Simulation summary

SrMg3Pd in P4/mbm by r²SCAN, from the optical spectrum => free-carrier plasma energy 4.44 eV
galena (PbS) in Fm-3m by HSE06 => calculated minimum direct band gap 0.80 eV; vs lab value: smallest direct gap 0.41 eV (rocksalt, 300 K)
ThGeTe4 in Cmc21 by r²SCAN+D4 => formation energy -0.76 eV per atom
Ta2O3BrCl3 in C2/m by r²SCAN+D4 => atomic volume 23.0 Å^3/atom
Na2MgP in P4/nmm by r²SCAN => room-temperature resistivity 13.1 μΩ·cm
CuGaGe2P4 in I-42m by HSE06 => atomic volume 19.5 Å^3/atom
RbMgHF2 in P4/mmm by the Bethe-Salpeter equation (on r²SCAN's bands) => lowest singlet exciton binding energy from the Bethe–Salpeter equation 1.580 eV, energy of the first bright exciton relative to the lowest singlet exciton 0.000 meV, energy of the first non-dark singlet exciton relative to the lowest singlet 0.000 meV, total oscillator strength of the lowest bright exciton 6.33 per nm³, oscillator strength f of the lowest-energy bright exciton, maximized over light polarization 19.0 per nm³, E(S1) − E(T1) 1163.7 meV
NaHgSb in Pnma by r²SCAN+rVV10 => total magnetic moment per atom 0.00 Bohr magnetons per atom